First-principles data

| formula | symmetry | system | functional | frequency below which heat is carried in 100 nm grains (50%) [cm-1] | frequency below which heat is carried in 100 nm grains (90%) [cm-1] |
|---|---|---|---|---|---|
| hexagonal Sm3NiAlS7 | No. 173 | T/K = 600 | DFT-r2SCAN | 39 | 99 |
| Pb2UTeO8 | P21/c | at 300 K | DFT-r2SCAN | 52 | 289 |
| monoclinic Hg2Mn3O8 | No. 12 | T/K = 300 | r2SCAN+U | 89 | 355 |
| hexagonal BaSr2Y6O12 | No. 174 | T/K = 300 | DFT-r2SCAN | 93 | 230 |
| Mo2SeS3 | P3m1 | at 600 K | r2SCAN+rVV10 | 112 | 172 |
| orthorhombic Li2CdSnS4 | No. 31 | T/K = 300 | DFT-r2SCAN | 47 | 130 |
| CaAsP | Pm | at 300 K | DFT-r2SCAN | 80 | 167 |
| hexagonal Ca2Mg2CuP3 | No. 194 | T/K = 300 | DFT-r2SCAN | 103 | 211 |